NbTiSe<sub>4</sub> (niobium titanium selenide) [No. 31] by GGA-PBEsol => energy of formation -0.9 eV/atom
LaScO<sub>3</sub> (lanthanum scandium oxide) [No. 167], P = 2 GPa by r²SCAN => lattice constant a 5.755 Å, lattice constant c 13.80 Å, density 5.836 g/cm³, mean distance to the nearest neighbour 2.141 Å; vs lab value: LaScO3 (perovskite, Pnma) at ambient pressure: density 5.786 g/cm³ (from unit-cell volume)
NaLaZr<sub>2</sub>O<sub>6</sub> (sodium lanthanum zirconium oxide) [No. 44], strained +3.6% in shear between [010] and [001] by SevenNet-l3i5 (machine-learned potential) => energy relative to the unstrained cell 3.496 meV/atom, shear stress 2.232 GPa
ζ′-Au<sub>5</sub>Sn, +1.6% isotropic strain within the (10-10) plane by GGA-PBEsol (remark: doubtful) => energy relative to the unstrained cell 3.703 meV/atom
CsAgO (cesium silver oxide) [No. 139], -1% isotropic strain within the (001) plane by GGA-PBE (remark: without LO-TO splitting) => top optical phonon 469 cm-1
NbS<sub>2</sub> (niobium sulfide), 2D sheet by DFT-LDA => lowest optical phonon at the zone centre (negative if imaginary) 230.2 cm⁻¹
LaFe<sub>2</sub>P<sub>2</sub> (lanthanum iron phosphide) [No. 139], -0.8% isotropic strain within the (001) plane by MACE-MPA-0 (machine-learned potential) => volume 16 Å³/atom
Rb<sub>3</sub>MnCo<sub>2</sub>F<sub>9</sub> (rubidium manganese cobalt fluoride) [No. 194] by PBE+U => energy of formation -2.8 eV/atom
intermetallic Fe<sub>2</sub>CoNi [No. 123], +0.5% isotropic strain within the (001) plane by GGA-PBEsol => net moment 2.0 μB/atom
intermetallic TiCd [No. 129], in the unit cell of TiAg by GGA-PBEsol (remark: doubtful) => mean Fermi velocity 3.122 10⁵ m/s
GeS, 2D sheet by GGA-PBE => calculated band gap 1.7 eV
BaPbSn<sub>2</sub>O<sub>6</sub> (barium lead tin oxide) [No. 107], in the unit cell of BaPbTi<sub>2</sub>O<sub>6</sub> by LDA+U (remark: doubtful) => hole mass (harmonic mean over directions) 1.035 m_e